Calculated properties

r2SCAN predicts that Ru substituting for Nb in NbSi2 (niobium disilicide) (P6222) (remark: not checked against measurements) has a Ru impurity formation energy, referenced to bulk Ru and bulk Nb of 0.85 eV.
harmonic transition-state theory on rev-vdW-DF2 gives the reaction Al(C2H5)3* → Al(C2H5)2* + C2H5* on Al/Ir-terminated IrAl(110) precovered with 3.9 C2H5 per nm² (1.02 nm² cell) (remark: this method missed its lab check on clean surfaces' barriers; an adsorbed state may be short-lived; it may split as it lands; may be too fast, as any rise to the separated fragments isn't counted) a log10 k_fwd (s⁻¹) at 200 °C of 9.6, a log10 k_fwd (s⁻¹) at 300 °C of 10.1 and a log10 k_fwd (s⁻¹) at 400 °C of 10.4.
r²SCAN + T-matrix and Boltzmann transport gives Ce substituting for Ga in beta-gallia (C2/m) (octahedral Ga site, +1 charge state, phonon-carrier scattering neglected, defect concentration 1×10²⁰ cm⁻³, lattice parameters b < c < a) (remark: this method missed its lab check on dopants that give free carriers; the defect's scattering is probably a little low) a lattice thermal conductivity κ_lat in the [100] direction at room temperature of 10.1 W/(m·K), a phonon thermal conductivity in the b direction at room temperature of 16.4 W/(m·K) and a κ_lat normal to the ab plane at room temperature of 12.7 W/(m·K).
r²SCAN ΔSCF gives the O atom (of those within 4 Å) whose 1s level changes most at an O vacancy holding one H (charge -1; with two electrons trapped on metals) in amorphous phase of In-Ga-Zn-O with 1:3:2 cation stoichiometry (remark: not checked against measurements; a learned potential made the glass; without the cell's charged background, about 0.2 eV higher per unit of positive charge; some sites may ionize in a larger cell; some sites aren't minima in HSE06; some sites include a lasting rearrangement of the glass; most sites are probably less stable than at charge +1) an O 1s BE shift vs. the defect-free film's O mean (average of the 3 sites with 1 In, 1 Ga, and 1 Zn nearest neighbors) of -0.58 eV.